First-principles data

compound	symmetry	case	functional	remark	result
In3Ga2BSb6	P3m1	+2% biaxial strain in the (11-20) plane, other dimensions held	r2SCAN meta-GGA	-	energy relative to the unstrained cell 8.635 meV/atom; mean in-plane stress, positive in tension 2.223 GPa
Ca2AuZn2	Immm	-	PET-OMat-S (machine-learned potential)	-	bulk modulus 45 GPa
ordered W0.5Mo2.5Al	P-4m2	-	GGA-PBEsol	-	volume 14.9 Å³ per atom
Y3Ta2N5O2	I4/mmm	at 15 GPa	rMS-RPBEl	-	volume 12.6 Å³ per atom
Mo16AgAu	C2/m	-	GGA-PBEsol	without LO-TO splitting	highest zone-center phonon frequency 263 cm⁻¹
Ni5GaP	P4/mmm	-	HSE03	-	calculated band gap 0.00 eV
La3Ir7Pd2	R-3m	-	SG4	-	volume 18.0 Å³ per atom
LaV2O6	C2/m	on the lattice of ScV2O6	r2SCAN meta-GGA	-	calculated band gap 0.00 eV
ordered HgS0.75Te0.25	Pm	on the lattice of Cd4S3Te	Stillinger-Weber (force field)	-	bulk modulus 61 GPa
Co4Pd3Ni	Immm	-	EAM (force field)	-	bulk modulus 175 GPa
V6O	P-31m	-	PBEsol+DMFT	-	largest lasting moment of a d shell in the paramagnet 0.334 μB; largest instantaneous moment of a d shell 1.937 μB; mass enhancement of the quasiparticles 1.416
Pt4MgGa5	Cm	-	CHGNet 0.3.0 (machine-learned potential)	-	volume 17.2 Å³ per atom
ordered Zn0.25Hg0.75S	R3m	-	GGA-PBEsol	-	formation energy -0.31 eV per atom
Ga2Se2Te	I41md	-	r2SCAN+D3(BJ)	doubtful	hole mass (harmonic mean over directions) 0.502 m_e
CaCo2O3	Cmmm	-	r2SCAN meta-GGA	-	density 4.838 g/cm³; mean distance to the nearest neighbour 1.987 Å; lattice constant a 3.835 Å; lattice constant b 11.36 Å; lattice constant c 3.246 Å; mean distance from the Co site to its 4 nearest neighbours 1.902 Å
ordered CdS0.4Se0.6	I4/mmm	-	r2SCAN meta-GGA	-	volume 22.0 Å³ per atom
Fe2S3	R-3c	-	TPSS	-	density of states within about 0.2 eV of the Fermi level 0.610 states/eV per atom
ordered Ta0.5Nb0.5WCo4	P3m1	-4.5% uniaxial strain along [1-100]	DFT-LDA	-	density of states within about 0.4 eV of the Fermi level 1.450 states/eV per atom
ZrMnTe4	P-3m1	-	HSE06 hybrid DFT	-	calculated band gap 0.00 eV
YFeIn	C2/m	-	DFT-LDA	-	density of states within about 0.2 eV of the Fermi level 0.767 states/eV per atom; spin polarisation near the Fermi level 24.18 %; largest spin moment on one atom 0.530 μB
In2Ga2Te3S	Cmmm	-	r2SCAN meta-GGA	-	energy relative to the Fmm2 order 0.501 meV/atom
A15 Nb3Sn	Pm-3n	+3% biaxial strain in the (001) plane, other dimensions held	r2SCAN meta-GGA	-	mean distance to the nearest neighbour 2.734 Å; shortest distance from Nb to its first shell of neighbours 2.640 Å; longest distance from Nb to its first shell of neighbours 3.347 Å
chalcopyrite AgAlS2	I-42d	-	PBEsol+D3(BJ)	-	mean electron effective mass 0.22 electron masses
Cd3Zn2Se3TeS	Cm	-	r2SCAN meta-GGA	-	volume 26.6 Å³ per atom